## Pt7Ga in Fm-3m, No. 225
r2SCAN meta-GGA results
lowest antisite pair formation energy: 0.25 eV

## wurtz-stannite Cu2CdSiSe4
r2SCAN+rVV10 results
lowest antisite pair formation energy: 0.34 eV

## Mn3Al2B2 in Cmmm, No. 65
r2SCAN meta-GGA results
lowest antisite pair formation energy: 1.28 eV

## manganese tetraboride in Pnnm, No. 58
r2SCAN meta-GGA results
lowest antisite pair formation energy: 5.06 eV